Computed values

Compound, Case, Functional, Remark, Infrared band strength per cell for out-of-plane polarisation [km/mol]
Q³ α-cristobalite SiO2(101) surface (4.9 SiOH nm⁻²), "band of the C-H stretch of CH2 bonded to C and N (the lower in wavenumber of 2 such; one mode per cell) at the reacting site before the step O-Hf(NEtMe)(OH)2* + H2O → O-Hf(OH)3* + HNEtMe (earlier: Hf(NEtMe)4 binds at O-H and loses NEtMe as HNEtMe, then H2O replaces the grafted group's NEtMe with OH, releasing HNEtMe (twice)), 1.6 nm² cell", PBEsol, not checked against measurements, 74
adsorbate-free Cu(111), "band of the antisymmetric Mo-Cl stretch of Cl bonded to Cu and Mo (one mode per cell) at the reacting site after the step MoO2Cl2 → MoOCl2* + O*, 0.9 nm² cell", PBEsol, not checked against measurements; the product may have lower forms, 0.0
hydroxylated (-111) face of monoclinic-phase HfO2 with singly coordinated OH at 2.3 nm⁻² and bridging OH at 2.3 nm⁻², "band of the antisymmetric Hf-O stretch of O bonded to C and two Hf (mixed with the symmetric Hf-O stretch of OH bonded to two Hf; one mode per cell) at the reacting site after the step O-H* + Hf(OMe)4 → O-Hf(OMe)3* + MeOH, 1.3 nm² cell", PBEsol, "not checked against measurements; the product may have lower forms; less sure, as it couples to atoms that were held", 11
adsorbate-free Mo(110), "band of the rock of CH3 bonded to In (2 modes per cell) at the reacting site after the step InMe3 → InMe2* + Me*, 1.1 nm² cell", PBEsol, not checked against measurements; the product may have lower forms, 0.4
"bare Si(100), with buckled dimers (p(2×2))", "band of the antisymmetric Si-C stretch of CH3 bonded to Si (mixed with the rock of CH3 bonded to Si; the higher in wavenumber of 2 such; one mode per cell) at the reacting site after the step SiMe3Cl → SiMe3* + Cl*, 1.2 nm² cell", PBEsol, not checked against measurements; the product may have lower forms, 0.0
β-Si3N4(0001) with 6.0 NH2 and 6.0 NH per nm², "band of the antisymmetric Si-N stretch of N bonded to Hf and two Si (one mode per cell) at the reacting site before the step N-HfCl(NH2)2* + NH3 → N-Hf(NH2)3* + HCl (earlier: HfCl4 binds at N-H and loses Cl as HCl, then NH3 replaces the grafted group's Cl with NH2, releasing HCl (twice)), 1.5 nm² cell", PBEsol, not checked against measurements, 51
adsorbate-free Ru(0001), "band of the antisymmetric deformation of CH3 bonded to O (2 modes per cell) at the reacting site before the step OMe* + H* → MeOH (earlier: MeOH dissociates at a bond to H), 1.0 nm² cell", r2SCAN+rVV10, not checked against measurements, 0.0
amorphous InGaZnO4 with 6.9 OH/nm², "band of the Hf-O stretch of O bonded to Hf and two Zn (mixed with the symmetric Zn-O stretch of O bonded to Hf and two Zn; one mode per cell) at the reacting site before the step O-HfCl3* + H2O → O-HfCl2(OH)* + HCl (earlier: HfCl4 binds at O-H and loses Cl as HCl), 1.2 nm² cell", PBEsol, "not checked against measurements; one small patch, and a learned potential made the glass; other bonds also changed, which the equation doesn't show", 69
surface-hydroxylated α-Al2O3(0001) with bridge-bonded OH at an areal density of 15.3 nm⁻², "band of the twist of CH2 bonded to two C (mixed with the wag of CH2 bonded to two C; C-C stretch of CH2 bonded to two C; the higher in wavenumber of 2 such; 2 modes per cell) at the reacting site after the step Ru(chd)(CO)3 → Ru(chd)(CO)2* + CO (chd = 1,3-cyclohexadiene), 1.4 nm² cell", PBEsol, not checked against measurements; the product may have lower forms, 1.0